Simulation summary

According to PBEsol+D3, the (100) surface of Al3AsSb2 (space group I-4m2) (10.6 Å film) has a calculated bandgap energy of 0.48 eV. At the r2SCAN+SOC level, v_Ge⁰ (6-fold site) in trigonal Nb10Ge7 (space group #162) (periodic cell with 34 atoms) shows a density of states N(E) averaged over approximately E_F ± 0.4 eV of 0.587 states/eV per atom. According to DFT (r2SCAN), a neutral C interstitial in TaFePt14 (space group P4/mmm) (32-atom cell, from the pure elements) (remark: doubtful) has a defect formation energy of 1.71 eV. According to PET-OMAD-S (machine-learned potential), the (100) face of tetragonal GaAgAu2Ba (space group #119) (4.4 Å thick film) has a surface formation energy of 0.69 J m-2. According to DFT (r2SCAN), the (11-20) face of rhombohedral Au6PdBa2Si (space group #166) (9.9 Å thick film) has a surface formation energy of 0.67 J m-2. According to PBE0+SOC, monoclinic Zn2BeTeSe2 (space group #8) has a formation energy referenced to the P3m1 phases of BeZn2Te3 and BeZn2Se3 of 17.47 meV/atom. At the HISS level, the (10-10) face of hexagonal Al3CuNb2 (space group #194) (13.3 Å thick film) shows a density of states N(E) averaged over approximately E_F ± 0.2 eV of 0.274 states/eV per atom. According to r2SCAN+D3(BJ), v_S⁰ in trigonal Zr3SSe5 (space group #156) (periodic cell with 36 atoms) has an average outward breathing displacement of the defect's nearest neighbours of 0.079 Å and a greatest distance moved by any host atom of 0.083 Å.